In3Ga3SeS2Te3, freestanding sheet
functional: GGA-PBEsol
mean distance to the nearest neighbour: 2.571 Å
height between the outermost atoms: 5.237 Å
lattice constant a: 6.842 Å
mean distance from Se to its 3 nearest neighbours: 2.567 Å
mean distance from S to its 3 nearest neighbours: 2.437 Å

MoIr in R-3m, neutral Ir vacancy, 32-atom cell
functional: GGA-PBE
density of states within about 0.4 eV of the Fermi level: 0.858 states/eV per atom

ordered Ge0.75Si0.25 in P3m1, No. 156, (11-20) surface plane, 6.0 Å slab, dangling bonds saturated with H
functional: GGA-PBE
distance between the film's outermost nuclei other than H: 3.979 Å
shortest distance between two atoms other than H: 2.413 Å

In5GaS6, Ge_In center (site 2 of 3) in a sheet, 1 of 15 replaced
functional: HSE06
remark: doubtful
ionization potential: 4.34 eV

SnGe2SeTe2 in P3m1, No. 156
functional: r²SCAN
electron effective mass: 0.25 m_e

Cu2SnS3 in Cc, No. 9, (0 1 0) surface plane, 11.6 Å thick
functional: GGA-PBE
remark: doubtful: the cells may differ in a second way, such as a distortion that only some of them made, so their differences needn't come from the stated change
work function: 4.87 eV

ordered PbS0.8Se0.2 in C2/m, No. 12
functional: RPBE
remark: doubtful: it includes the strain energy of another functional's geometry
formation energy: -0.51 eV/atom

tetragonal scheelite KO4I, (0 0 1) surface plane, 6.5 Å thick
functional: LDA
remark: doubtful: it includes the strain energy of another functional's geometry
surface energy: 0.26 J/m2

PbHfNP in R3m, No. 160, freestanding sheet, 1-layer
functional: PBE+D3(BJ)
density of states within about 0.2 eV of the Fermi level: 0.353 states/eV per atom

Hf4C3N in Pm-3m
functional: MS2
volume: 12.0 Å³/atom

ordered PtSTe0.25Se0.75, Ga_Pt center (next to 3 S and 3 Se) in a sheet, 25% Ga doping
functional: GGA-PBEsol
lattice constant a: 7.212 Å
height between the outermost atoms: 2.820 Å
mean distance from the doped site to its 6 nearest neighbours: 2.538 Å
change in area per atom: -2.114 %

Cr2TiS4 in C2/m
functional: r²SCAN
density of states within about 0.2 eV of the Fermi level: 0.408 states/eV per atom
spin polarisation near the Fermi level: 41.51 %
largest spin moment on one atom: 2.679 μB